| Crystal | Space group | Method | Remark | Energy of mixing from NbSn2S6 and NbSn2Se6 in the C2/m structure [meV/atom] |
|---|---|---|---|---|
| NbSn₂Se₅S | No. 8 | HISS | doubtful: it includes the strain energy of another functional's geometry | -8.312 |
| NbSn₂Se₃S₃ | No. 8 | r²SCAN-L | doubtful: it includes the strain energy of another functional's geometry | -9.748 |